Simulation summary

bare Cu2O(111), surface O atom (bonded to 3 Cu, and to Al of the adsorbate; 0.4 Å below the adsorbate-free surface's top heavy atom) beside reacted AlMe3 (split into CH3Al (on O), CH3 (on O) and CH3CuO (with CuO from the slab, with no bond to the surface)), coverage 0.81 per nm² by r²SCAN+rVV10 (remark: another termination may be more stable; the surface is metastable, as it has a lower form; includes a rearrangement of the slab; other products may be lower) => shortest O–Cu bond length 1.84 Å, largest bond length d(O–Cu) 2.18 Å, surface–adsorbate O–Al bond length 1.80 Å